DFT results

formula, symmetry, case, functional, remark, result
(100)-oriented orthorhombic Ca6AuZn5 surface, #65, 7.7 Å slab, HSE06, -, calculated Eg 0.00 eV
hexagonal La2Pt8NiPd, #187, -, r2SCAN-L, -, V/N 18.6 A^3/atom
(010)-oriented orthorhombic Ti3B4 surface, #71, 8.1 Å slab, PBEsol, -, electron work function 4.31 eV
monoclinic Sc5GeSeS4, #12, -, PBEsol, -, density of states within about 0.4 eV of the Fermi energy 0.213 states/eV per atom; arithmetic mean of the Voigt and Reuss shear moduli 55.41 GPa; Hill-averaged Young's modulus 135.5 GPa; frequency of the highest optical mode at Γ in the computed cell 312.8 cm-1; mixing energy relative to Sc5GeSe5 and Sc5GeS5 in the C2/m structure -0.647 meV per atom; isotropic Poisson ratio (VRH) 0.222
(010)-oriented orthorhombic ScTi2N3 surface, #71, 6.4 Å slab, PBEsol, -, surface energy 1.42 J m-2
monoclinic ordered PdSe0.5S1.5, #7, "nanosheet, 1 ML", r2SCAN, -, calculated Eg 0.91 eV
Sb3Se2, R-3m, "neutral Sb vacancy (3-fold site), 35-atom cell, Sb-rich", optB88-vdW, doubtful: it includes the strain energy of another functional's geometry, E_form 0.95 eV
orthorhombic potassium niobium oxide, #38, "Si_O defect (6-fold site), site fraction 1/18", AK13, -, total spin moment ms of the cell 1.997 μ_B